Calculated properties

harmonic transition-state theory on optB88-vdW//rev-vdW-DF2 predicts that the reaction Ni(Me-amd)2* → Ni(CH3NC(CH3)NCH2)(Me-amd)* + H* on Al/Ni-terminated NiAl(110) precovered with 7.3 CH3 per nm² (1.64 nm² cell, Me-amd: N,N'-dimethylacetamidinate) (remark: the same calculation in rev-vdW-DF2 missed its lab check on clean surfaces' barriers; the barrier may be far too high, as the path may not begin at the reactant's lowest pose; the surface itself rearranges; the layer rearranges into a higher form than its reference, and a lower one may exist; may be too fast, as any rise to the separated fragments isn't counted) has a log10 of the reactive sticking coefficient at 300 °C, neglecting site blocking by the layer of -14.4.

harmonic transition-state theory on optB88-vdW//rev-vdW-DF2 predicts that the reaction CH3CH2OH* → CH3CHOH* + H* on Mo(110) precovered with 10.7 O per nm² (1.12 nm² cell) (remark: the same calculation in rev-vdW-DF2 missed its lab check on clean surfaces' barriers; the layer has a lower arrangement that the search missed; any barrier to entering the layer is left out) has a log10 of the reactive sticking coefficient at 300 °C, neglecting site blocking by the layer of -4.7.

harmonic transition-state theory on RPBE//rev-vdW-DF2 predicts that Ir(CH<sub>2</sub>CHCH<sub>2</sub>)(CO)<sub>3</sub>(ads) → Ir(CH<sub>2</sub>CHCH<sub>2</sub>)(CO)<sub>2</sub>(ads) + CO(ads) on O-covered Ir(211), initial O coverage 7.7 atoms nm⁻² (surface cell area 1.82 nm²) (remark: may be too fast, as any rise to the separated fragments isn't counted) has a log10 of the reactive sticking coefficient at 300 °C, neglecting site blocking by the layer of -16.7.

harmonic transition-state theory on RPBE//rev-vdW-DF2 predicts that the reaction Co(iPr-amd)2* → Co(CH3CH(CH3)NC(CH2)NCH(CH3)CH3)(iPr-amd)* + H* on Si-terminated CoSi2(111) precovered with 4.0 I per nm² (1.49 nm² cell, iPr-amd: N,N'-diisopropylacetamidinate) (remark: any barrier to entering the layer is left out; may be too fast, as any rise to the separated fragments isn't counted; may be bound too weakly, as this method favours another spin) has a log10 of the reactive sticking coefficient at 300 °C, neglecting site blocking by the layer of -35.1.